Calculated properties

We ran SevenNet-l3i5 (machine-learned potential) on ordered In0.5Ga0.5Sb (space group R-3m, No. 166) and found that its G_H is 13.23 GPa, its VRH Young's modulus is 36.39 GPa, its C11 is 64.18 GPa, its C12 is 34.69 GPa, its C13 is 44.24 GPa and its C33 is 63.52 GPa.